Computed values

| formula | space group | case | theory | remark | result |
|---|---|---|---|---|---|
| InAlP2 | Pmc21 | - | PET-OMat-S (machine-learned potential) | - | volume 23.4 Å3/atom |
| ZrSe2 | - | sheet | PBEsol | without LO-TO splitting | highest phonon wavenumber at q = 0 (without LO–TO splitting) 257 1/cm |
| Mo2SeS3 | - | two-dimensional crystal, uniaxial strain εxx = -1.6%, x ∥ shortest lattice vector | GFN1-xTB (tight binding) | - | average electron effective mass 0.56 m₀ |
| Fe5CoNi2B8 | Pm | uniaxial strain ε = -2% along [100] | PBEsol | - | total magnetic moment per atom 0.20 Bohr magnetons per atom |
| Pt2AuAg | P2/m | strained +3.6% in shear between [010] and [001] | PBEsol | doubtful | average band velocity magnitude at EF 6.232 10⁵ m/s |
| CaSe2 | I4/mmm | uniaxial strain ε = +2% along [001] | PBE+D3(BJ) | without LO-TO splitting | highest phonon wavenumber at q = 0 (without LO–TO splitting) 249 1/cm |
| VCrCl6 | - | two-dimensional crystal, in-plane uniaxial ε = +0.5%, ⊥ shortest lattice translation | PBE | - | total magnetic moment per atom 0.62 Bohr magnetons per atom |
| Ta3Zr2NbN3 | Cm | biaxially strained by +1.5% in the (001) plane | PBEsol | - | volume 14.1 Å3/atom |